{"compound": "otherwise clean Si(001)-(2×1) surface", "system": "reaction SiH2CH3* → SiH(CH3)* + H* (decomposition of an adsorbed fragment; the group's H moves to a surface Si atom that is bonded to its site, and its Si atom bonds to a surface Si atom that is bonded to its site) at neighbouring atoms of two dimers in one row (Si-SiH2CH3 and Si-H), 2.36 nm² simulation cell", "method": "r2SCAN+rVV10", "remark": "a bare dimer is flat rather than buckled in some state", "bond distance of the new H-Si bond in the product state [angstrom]": 1.50, "product-state bond length of the newly formed Si–Si bond [angstrom]": 2.35}